When Zn on Sn's site next to Zn on Sn's site in rutile SnO2 (space group P42/mnm) (charge -3, spin 1/2, about Cs symmetry, nucleus: Sn with 6 O at 2.05 to 2.07 Å, 4.81 Å from the atom with the most spin, mean of 2 alike) is calculated with DD-PBE0 on HSE06 geometries (remark: the isotropic part lacks core polarization), the isotropic ¹¹⁹Sn hyperfine coupling constant A_iso is 7.95 MHz and the anisotropic part (A∥ − a)/2 of the ¹¹⁹Sn hyperfine interaction is -0.78 MHz.